| formula | symmetry | system | functional | result |
|---|---|---|---|---|
| hexagonal As1 Au2 P1 Sr2 | P-6m2 | +2.4% [11-20] uniaxial strain, lateral dimensions fixed | MACE-MPA-0 (machine-learned potential) | energy relative to the unstrained cell 4.873 meV/atom; uniaxial stress, positive in tension 2.595 GPa |
| monoclinic Ba2 La2 O5 | P2_1/c | (001) in-plane biaxial strain of +0.75% | DFT (r2SCAN) | energy relative to the unstrained cell 0.670 meV/atom; mean in-plane stress, positive in tension 0.964 GPa |